crystal	theory	remark	standard deviation across sites next to voids of the minimum single-jump diffusion barrier of N2 (q = 0) [eV]
interstitial molecular N2 in amorphous In-Ga-Zn-O with In:Ga:Zn of 4:1:1	HSE06 (relaxed in HSE06)	a learned potential made the glass; not checked against measurements; a lower hop is often missed; one hop doesn't show how mobile it is	0.70